| compound | symmetry | case | method | result |
|---|---|---|---|---|
| SnZn₅Ti₆ | #65 | - | r²SCAN | g(EF) 0.38 per eV per atom |
| CrAgRbO₄ | #159 | - | r²SCAN | mean net atomic charge of Rb from Bader analysis 0.90 e; mean net atomic charge of Ag from Bader analysis 0.76 e; mean net atomic charge of Cr from Bader analysis 2.16 e; mean net atomic charge of O from Bader analysis -0.95 e |
| Pd₂NiZr | #123 | - | r²SCAN | ε2 at 3 eV excluding the intraband (Drude) term 28; ε2 at 5 eV excluding the intraband (Drude) term 9.6 |
| TiTlLi₃S₄ | #215 | - | r2SCAN+rVV10 | nearest-neighbour Ti–S distance 2.24 Å; nearest-neighbour Li–S distance 2.53 Å; nearest-neighbour Tl–S distance 3.02 Å |
| NdMn3V4O12 | R-3 | - | r2SCAN+U | opposite-spin valence band edge below the VBM 2.45 eV; conduction band edge splitting ΔEc between spin channels 1.19 eV |
| Zn₄Rh₅Mo | #123 | - | r²SCAN | g(EF) 0.54 per eV per atom |
| Na3AmF8 | I4/mmm | - | r²SCAN | magnitude of the Am spin magnetic moment with spin-orbit coupling 3.56 μB; net μ_spin (SOC) 3.82 μB per formula unit |
| PaCuLiS₃ | #11 | - | HSE06 | calculated Eg (direct) 0.83 eV |
| Ni₅Si₃ | #108 | - | r²SCAN | volume-normalized absorption cross section of a small nanosphere in water (400–700 nm) 18 μm²/μm³; volume-normalized absorption cross section of a small nanosphere in water (700–1350 nm) 4.7 μm²/μm³ |
| Sr2Cu6ZnAl | C2/m | - | r²SCAN | mean net atomic charge of Sr from Bader analysis 1.38 e; mean net atomic charge of Cu from Bader analysis -0.60 e; mean net atomic charge of Zn from Bader analysis -0.18 e; mean net atomic charge of Al from Bader analysis 1.03 e |
| CuCs₂H₅ | #107 | - | r²SCAN | energy separation between the two highest valence bands 1.70 eV |
| Ag₅PtSc₆ | #71 | - | r²SCAN | nearest-neighbour Sc–Pt distance 2.84 Å; nearest-neighbour Sc–Ag distance 2.90 Å |
| CrGaPdO₆ | #102 | - | r²SCAN | B/G 2.31; longitudinal sound velocity 7.81 km s⁻¹; sound velocity vT (shear mode) 4.09 km s⁻¹; mean acoustic wave velocity 4.58 km s⁻¹; T_Debye 634 K; κph,min 1.9 W/m·K |
| Sc6TiSe8 | Fm-3m | - | r²SCAN | largest local spin moment inside an integration sphere 1.34 μB |
| SnZrHf₂N | #63 | - | r²SCAN | reflectance at a wavelength of 450 nm 41 %; reflectance at a wavelength of 550 nm 47 %; reflectance at a wavelength of 633 nm 51 %; reflectance at a wavelength of 650 nm 52 % |
| Mn₂PO₄Cl | #33 | - | HSE06 | magnitude of the largest Mn magnetic moment within atomic spheres 4.22 μB |
| W₅Nb₂ | #166 | - | r²SCAN | ε2 at 3 eV excluding the intraband (Drude) term 20; ε2 at 5 eV excluding the intraband (Drude) term 24 |
| Ni₂ZrCaAs₂ | #194 | - | r²SCAN | mean interband ε″ (800–2500 nm) 18 |
| UCuKTe₃ | #63 | - | r2SCAN+rVV10 | c-axis hole effective mass 0.98 m_0; mh* along a 36 m_0 |
| WZn₂MgO₆ | #146 | - | r²SCAN | density of states effective mass for electrons 4.3 m_0; effective density of states at the conduction band edge at 300 K 2.3e+20 cm⁻³; energy separation to the next conduction band 0.31 eV; hole mass 2.5 m_0; m*_DOS,h 4.1 m_0; Nv at 300 K 2.1e+20 cm⁻³ |
| WTaKO₆ | #46 | - | HSE06 | calculated VBM–CBM gap 4.8 eV |
| Al₂ScLa | #123 | - | r²SCAN | ε2 at 3 eV excluding the intraband (Drude) term 13; ε2 at 5 eV excluding the intraband (Drude) term 5.2 |
| LaCa₃Ge₂ | #26 | - | r²SCAN | bulk modulus B 42 GPa |
| Cu₂CaSrAs₂ | #164 | - | r2SCAN shifted to the HSE06 gap | refractive index perpendicular to the c axis at 589 nm 4.79; RI at 589 nm (along c) 4.58 |
| U₂LaNa₃N₆ | #12 | - | r²SCAN | electron effective mass 5.50 m_0 |
| AlPdMg₂ | #194 | - | r²SCAN | principal EFG component Vzz at the Mg site -0.54 ×10²¹ V/m²; Mg quadrupolar asymmetry parameter ηQ 0.00; modulus of the magnesium nuclear quadrupole coupling e²Qq/h 2.62 MHz; max. NQR freq. (Mg) 0.785 MHz; principal EFG component Vzz at the Pd site -1.79 ×10²¹ V/m²; Pd quadrupolar asymmetry parameter ηQ 0.00 |
| In₄Pt₁₃Sc₆ | #229 | - | r²SCAN | nearest-neighbour Pt–In distance 2.70 Å; nearest-neighbour Sc–Pt distance 2.79 Å |
| In₂GeI₈ | #12 | - | r2SCAN+rVV10 | ΔEf -0.5 eV per atom |
| AlSr₃K₃P₄ | #186 | - | r2SCAN+rVV10 | principal EFG component Vzz at the K site 3.18 ×10²¹ V/m²; K quadrupolar asymmetry parameter ηQ 0.88; modulus of the potassium nuclear quadrupole coupling e²Qq/h 4.63 MHz; max. NQR freq. (K) 2.60 MHz; principal EFG component Vzz at the Sr site -4.64 ×10²¹ V/m²; Sr quadrupolar asymmetry parameter ηQ 0.44 |
| Ag₂RuSc₃ | #123 | 99Ru Mössbauer parameters | r²SCAN | Ru isomer shift δ (vs. Ru metal) -0.06 mm/s; Ru quadrupole coupling constant 0.40 mm/s; principal EFG component Vzz at the Ru site 5.11 ×10²¹ V/m²; Ru quadrupolar asymmetry parameter ηQ 0.00 |
| Sr4BiNTe | I4mm | - | r2SCAN+rVV10 shifted to the HSE06 gap | refractive index extrapolated to infinite wavelength 2.60; high-frequency dielectric constant 6.77; RI at 589 nm 3.09; static electronic birefringence 0.058; optical birefringence at 589 nm 0.286; photon energy at which the direct absorption coefficient reaches 1 μm⁻¹ 1.95 eV |
| UCs₂SBr₅ | #107 | - | r2SCAN+U | Cs 5p electron count per atom (filled states) 6.0; occupied Cs 5p band centre relative to the VBM -7.01 eV; U 6d electron count per atom (filled states) 2.6; U 5f electron count per atom (filled states) 2.7; occupied U 5f band centre relative to the VBM -0.69 eV; S 3p electron count per atom (filled states) 4.4 |